α-cristobalite SiO2(101) with 4.9 single silanols per nm², band of the O-H stretch of OH bonded to Hf and Si (one mode per cell) at the reacting site after the step O-HfCl(OH)2* + H2O → O-Hf(OH)3* + HCl (earlier: HfCl4 binds at O-H and loses Cl as HCl, then H2O replaces the grafted group's Cl with OH, releasing HCl (twice)), 1.6 nm² cell by r2SCAN+rVV10 (remark: such values missed their lab check in r2SCAN+rVV10; the product may have lower forms) => ω_harm 3692 1/cm, Morse-corrected vibrational frequency 3501 1/cm, harmonic frequency of the deuterated isotopologue (D replacing H) 2688 1/cm
amorphous InGaZnO4 with 6.9 OH per nm², gain peak (mostly the O-H stretch of hydrogen-bonded OH bonded to Ga and In) in the infrared difference spectrum (after less before, reacting groups only, field normal to the surface, 20 cm-1 line width) of the step O-GaMe2* + H2O → O-GaMe(OH)* + CH4 (earlier: GaMe3 binds at O-H and loses Me as CH4), 1.2 nm² cell by r2SCAN+rVV10 (remark: such values missed their lab check in r2SCAN+rVV10; one small patch, and a learned potential made the glass; the product may have lower forms) => ω_harm 3474 1/cm
rutile tin dioxide (P4₂/mnm), Ga(Sn)-N(O) associate, charge +4, C1 symmetry, local vibrational mode: the 3rd highest of 4 found about its light atoms by r²SCAN (remark: its lab check passed, but had no case like this; may lie within the host's longitudinal optical band) => harmonic vibrational wavenumber 818 1/cm, localised-mode wavenumber in the harmonic approximation for ¹⁵N rather than ¹⁴N on the defect's N site 814 1/cm
4H-silicon carbide, S(C)-Si(C) associate, 4H polytype, charge 0, C1 symmetry, local vibrational mode: the highest of 3, in a phonon gap by PBEsol at r2SCAN's lattice (remark: its lab check passed, but had no case like this) => harmonic vibrational wavenumber 666 1/cm
2H-molybdenum disulphide, N(S)-W(Mo) associate, 2H polytype, at the measured lattice, charge 0, Cs symmetry, local vibrational mode: the highest of 3 by HSE06 => harmonic vibrational wavenumber 622 1/cm
wurtzite gallium nitride (P6₃mc), As(N)-B(Ga) associate, charge +4, C1 symmetry, local vibrational mode: the 3rd highest of 5 found about its light atoms, mostly of atoms other than the defect's B by HSE06 at r2SCAN's lattice (remark: further local modes may be missing; may lie within the host's longitudinal optical band) => harmonic vibrational wavenumber 761 1/cm
uncovered (0001) face of ruthenium, band of the antisymmetric C-H stretch of CH3 bonded to C (3 modes per cell) at the reacting site after the step AlMe2(OiPr) → AlMe(OiPr)* + Me*, 1.0 nm² supercell by r2SCAN+rVV10 (remark: such values missed their lab check in r2SCAN+rVV10; the product may have lower forms) => ω_harm (intensity-weighted mean) 3105 1/cm, Morse-corrected vibrational frequency 2977 1/cm, harmonic frequency of the deuterated isotopologue (D replacing H) 2300 1/cm
beta-silicon nitride, Ge(Si)-Mg(Si) associate, charge -1, Cs symmetry, local vibrational mode: the highest of 2, mostly of atoms other than the defect's Mg by r²SCAN => harmonic vibrational wavenumber 1217 1/cm
bare buckled-dimer Si(100)-p(2×2) surface, band of the symmetric C-H stretch of CH3 bonded to N (5 modes per cell) at the reacting site after the step HfCp(NMe2)3 → Hf(C5H5)(NMe2)2* + NMe2*, 1.2 nm² supercell by rev-vdW-DF2 (remark: the product may have lower forms) => ω_harm (intensity-weighted mean) 2868 1/cm
2×1-reconstructed (100) face of germanium with each row consisting of identically oriented SH–Ge–Ge–H dimers, band of the bend of GeH bonded to three Ge (2 modes per cell) at the reacting site after the step S-H* + MoO2Cl2 → S-MoO2Cl* + HCl, 1.3 nm² supercell by r2SCAN+rVV10 (remark: the product may have lower forms) => ω_harm (intensity-weighted mean) 561 1/cm, harmonic frequency of the deuterated isotopologue (D replacing H) 401 1/cm
3C-gallium phosphide, Te(P)-Hᵢ associate, charge 0, C3v symmetry, local vibrational mode: the 2nd highest of 2, a bend or wag of H across its bond to Ga, 2-fold degenerate by PBEsol at r2SCAN's lattice (remark: the cell may be too small) => harmonic vibrational frequency (64-site supercell, single k-point) 806 1/cm
hydroxyl-covered monoclinic HfO₂(001) with 7.6 bridged OH groups per nm², band of the antisymmetric Hf-O stretch of OH bonded to two Hf (mixed with the symmetric Hf-O stretch of OH bonded to two Hf; 2 modes per cell) at the reacting site before the step O-H* + HfCl4 → O-HfCl3* + HCl, 1.1 nm² supercell by r2SCAN+rVV10 (remark: such values missed their lab check in r2SCAN+rVV10; less sure, as it couples to atoms that were held) => ω_harm (intensity-weighted mean) 522 1/cm